Simulation summary

## otherwise H-covered Ge(110), band of the wag of BH2 bonded to Ge (one mode per cell) at the reacting site after the step BH3(g) → BH2* + H* (at two bonded surface atoms (bare Ge and bare Ge)), 1.4 nm² cell
r2SCAN+rVV10 results
remark: the product may have lower forms
wave number (harmonic): 861 cm^-1
harmonic wavenumber ν̃ of the deuterated analogue (D instead of H): 677 cm^-1

## AlN in P6₃mc, decohesion at a (101̄0) layer of silicon atoms substituting for nitrogen, hexagonal wurtzite, silicon at 1.62 atoms per nm² or 1 per 4 primitive cells in the plane, uncharged cell, split between atomic planes 1.79 Å apart exposing Al and N on both surfaces, Si on the relaxed free surface after separation
r²SCAN results
q_Bader(Si): -1.82 e
nearest Si–Al separation: 2.39 Å
Si height above the topmost host atom: 1.14 Å
atomic magnetic moment of silicon: 0.22 μB

## elementary step H₂* → 2 H* on the Si-terminated (111) surface of NiSi₂ bearing 15.6 preadsorbed Si per nm², 1.15 nm² surface supercell
rev-vdW-DF2 results
remark: not checked against measurements
surface reaction energy ΔE, each adsorbate in its own cell: -0.25 eV

## V_O near the interfaces of a ZrO₂/SiO₂ bilayer on Si(001), 0.1 Å deep in a-ZrO₂, measured from interface 3, the 2nd SiO₂/ZrO₂ interface, coordinated by 1 Si and 2 Zr
HISS results
remark: one site in one model; a metastable level in HSE06; a lower structure may be missing; the same calculation in HSE06 missed its lab check
(+2/+1) charge transition level above the Si VBM: 1.25 eV

## amorphous In-Ga-Zn oxide (In:Ga:Zn = 1:2:1), Ga atom (bonded to 4 O; 3.93 Å from the defect) at interstitial H (charge +1; as a hydroxyl; nearest metals Ga at 2.4 Å, Ga at 2.5 Å, In at 2.6 Å, Ga at 2.7 Å and In at 3.0 Å)
r²SCAN results
remark: such values missed their lab check; a learned potential made the glass
⁷¹Ga quadrupole coupling constant (C_Q): 14.6 MHz
quadrupole asymmetry parameter η: 0.81

## an antiparallel bilayer of CdI2-type ZnI2 in AbC AcB stacking, sites lettered from the bottom, anions in capitals
optB86b-vdW results
remark: not checked against measurements
computed electronic band gap: 1.82 eV

## SiHBr₃(ads) → SiHBr₂(ads) + Br(ads) on HfSi(210) (Si termination, b < c < a setting)
RPBE//rev-vdW-DF2 results
remark: not checked against measurements
surface reaction energy ΔE, each adsorbate in its own cell: -0.98 eV

## pristine Ir(111), ordered monolayer of the carboxylic acid C7HF5O2 (R-COOH → RCOO* + ½ H2, R = pentafluorophenyl), grafting density 2.62 molecules/nm², 1 per simulation cell
rev-vdW-DF2 results
remark: this kind of calculation missed its lab check; such changes were mostly too negative
overlayer-induced change in work function ΔW: -0.47 eV

## amorphous 1:1:2 indium-gallium-zinc oxide, O atom (bonded to 1 In, 2 Ga and 1 Zn; 3.14 Å from the defect) at interstitial H (charge -1; as H on metal; nearest metals Zn at 1.7 Å, Ga at 1.7 Å, Zn at 2.6 Å, Ga at 3.2 Å and In at 3.3 Å)
r²SCAN results
remark: such values missed their lab check; a learned potential made the glass; usually not the lowest form at this charge; includes a lasting rearrangement of the glass
nuclear quadrupole coupling constant C_Q of ¹⁷O: 2.71 MHz
quadrupole asymmetry parameter η: 0.53

## reaction Rh(CH2CHCHCH2)(Cp)* → Rh(Cp)* + CH2CHCHCH2* on Rh(100)
rev-vdW-DF2 results
remark: it probably has a faster way to split
stretched Rh-C bond length in the TS geometry (bond breaking): 3.08 Å
modulus of the imaginary harmonic frequency of the transition structure on a rigid slab: 92 cm^-1
net Bader charge of the adsorbate at the transition state: -0.38 e
zero-point energy correction to the forward activation energy: -0.01 eV

## F-decorated V_N near the interface between Si₃N₄ and the polar GaN surfaces, Ga-face (0001) GaN/a-Si₃N₄ interface 1, 5.1 Å into the Si₃N₄
TASK results
remark: one site in one model; shallow levels aren't counted; includes a wider rearrangement of the stack
most stable defect charge state with the Fermi energy at the valence-band maximum of GaN: 2 e
favored charge state under n-type-limit conditions, EF = EC of GaN: 0.00 e

## hafnon (HfSiO₄), Si_{Hf}-Y_{Hf} associate, charge 0, spin 1/2, about Cs symmetry, nucleus: Si with 5 O at 1.72 to 1.83 Å and 1 Si at 2.51 Å, part of the defect, 2.72 Å from the atom with the most spin
r2SCAN on HSE06 geometries results
remark: a lower, rearranged state exists; the isotropic part lacks core polarization
²⁹Si Fermi contact term: 0.44 MHz
b(²⁹Si) (A∥ = a + 2b): -0.46 MHz

## association of [WO₃(H₃SiO₄)]⁻ with H₄SiO₄ in aqueous solution, yielding [WO₂(H₃SiO₄)₂(OH)]⁻, ligand, in any protonation state: silicate
PBE0-D3(BJ)/SMD//B3LYP-D4 with no outer waters results
remark: not checked against measurements, and ωB97M-V/SMD's mean absolute error on binding constants is 9.3 log units
log10(Keq) at T = 25 °C: -0.8

## hydroxylated bixbyite In2O3(111), with 3.4 bridging OH per nm², In atom (in C2H6InO3; bonded to 2 C, and to 2 O of the surface) of the adsorbed product of the step O-InMe2* + O3 → O-InMe(CH2-OOOH)* (earlier: InMe3 binds at O-H and loses Me as CH4), coverage 0.56 per nm²
PBEsol ΔSCF on r2SCAN+rVV10 geometries results
remark: not checked against measurements; the product may have lower forms
In 3d5/2 binding energy shift relative to In bonded to 3 C in gas-phase trimethylindium: -1.33 eV

## monoclinic ZrO₂, Cl_{O}-Fᵢ associate, charge -1, spin 1/2, on the O site with 3 Zr at a mean 2.09 Å, about C1 symmetry, nucleus: Zr with 6 O at 2.12 to 2.30 Å and 1 Cl at 2.48 Å, with the most spin
r2SCAN on HSE06 geometries results
remark: hardly checked against measurements for such a metal; the orbital term is left out, and may be large; the isotropic part lacks core polarization; in a test radical the isotropic part was over 25% off the all-electron value
⁹¹Zr anisotropic hyperfine coupling constant b (A∥ = a + 2b): 8.96 MHz

## Si in Fd3̄m, Ga interstitial at the 90° Shockley partial dislocation, Burgers vector 1/6⟨112⟩, line along ⟨110⟩, glide plane (111), core structure: glide set, with the double-period reconstruction, one defect per 15.4 Å of line
HSE06 on r2SCAN geometries results
remark: not checked against measurements
lowest-formation-energy charge state in the dislocation core, EF at midgap: 1 e
lowest-formation-energy charge state in the bulk crystal, EF at midgap: 1 e

## Ag-for-Mo substitution in a freestanding 2H-phase MoSe₂ monolayer
HSE06 results
remark: such values missed their lab check
(0/+) CTL above the VBM: 0.29 eV
(0/+) CTL below the CBM: 1.69 eV
position of the +1/0 defect transition level relative to E_vac: -5.43 eV
(-/0) CTL above the VBM: 1.34 eV
(-/0) CTL below the CBM: 0.64 eV
position of the 0/-1 defect transition level relative to E_vac: -4.39 eV

## amorphous 1:3:2 indium-gallium-zinc oxide, Zn atom (bonded to 4 O at 1.94 to 2.15 Å), non-defective cell, melt-quench realization 8
LAK on r2SCAN geometries results
remark: such values missed their lab check; a learned potential made the glass
C_Q (e²qQ/h) of ⁶⁷Zn: 23.8 MHz

## single interstitial Ge atom in a-Zr₂Al₂O₇, charge state +3, averaged over the lowest-energy site in each cell
r²SCAN results
remark: a learned potential made the glass
QTAIM charge of Ge: 1.85 e
total spin magnetic moment: 1 μB

## non-crystalline In-Zn oxide of metal composition In:Zn = 5:1, In atom (with a share of the trapped electrons; neighbours O at 2.11, 2.17, 2.17 and 2.62 Å; nearest metal In at 2.78 Å; 3.29 Å from the defect) at interstitial H (charge -1; as a hydroxyl; nearest metals In at 2.7 Å, In at 2.7 Å, In at 2.9 Å, In at 3.3 Å and In at 3.3 Å)
HSE06 ΔSCF on r2SCAN geometries results
remark: not checked against measurements; a learned potential made the glass; metals trap two of the electrons, and in HSE06 such forms are almost never as stable as charge +1; includes a lasting rearrangement of the glass; without the cell's charged background, about 0.2 eV higher per unit of positive charge
XPS chemical shift ΔEb of the In 3d level relative to its mean in the defect-free film: -0.36 eV

## Ta2C in P-3m1, Cd migration by the vacancy mechanism, on Ta's site, paired with a vacancy of Ta
r²SCAN results
m_Cd, lowest-energy state: 0 μB
defect relaxation volume in the ground state: 0.6 Å3
closest Cd-C contact in the lowest-energy structure: 2.49 Å
closest Cd-Ta contact in the lowest-energy structure: 2.84 Å

## non-crystalline Ga₂O₃, O atom (bonded to 3 Ga; 3.06 Å from the defect) at an O vacancy (charge 0; the missing O was bonded to 3 Ga; nearest metals Ga at 1.5 Å, Ga at 1.6 Å, Ga at 2.1 Å, Ga at 3.2 Å and Ga at 3.4 Å)
LAK on r2SCAN geometries results
remark: such values missed their lab check; a learned potential made the glass
nuclear quadrupole coupling constant C_Q of ¹⁷O: 5.54 MHz

## fluorinated monoclinic HfO2(001), with 7.6 bridging F per nm², C atom (bonded to 3 F and C; C-F 1.31 to 1.42 Å, C-C 1.55 Å) of intact adsorbed hexafluoroacetylacetone (enol), coverage 0.95 per nm²
HSE06 ΔSCF on r2SCAN+rVV10 geometries results
remark: not checked against measurements; one of several forms of this termination; the surface is metastable, as it has a lower form; at best metastable, as a reacted form is lower
C 1s binding energy shift relative to gas-phase Hhfac (C bonded to 3 F and C, at 1.34, 1.34, 1.34 and 1.52 Å from its heavy neighbors): -0.61 eV

## single interstitial Co atom in a-Hf₂Si₂O₅N₂, charge state +3, averaged over the lowest-energy site in each cell
r²SCAN results
remark: this method missed its lab check; a learned potential made the glass; charge or spin leaves the guest in some cells
shortest interatomic distance from Co: 1.94 Å